Calculated properties

Formula  Space group  Case  Theory  Remark  A_iso(¹⁷⁷Hf) [MHz]  Dipolar ¹⁷⁷Hf hyperfine coupling constant T (A∥ = a_iso + 2T) [MHz]
monoclinic HfO2  P21/c  Ca_{Hf}–N_{O}, charge +1, spin 1, on the O site with 3 Hf at a mean 2.08 Å, about C1 symmetry, nucleus: Hf with 7 O at 2.06 to 2.30 Å and 1 N at 2.93 Å, 2.93 Å from the atom with the most spin  PBEsol on HSE06 geometries  the isotropic part lacks core polarization  9.35  1.04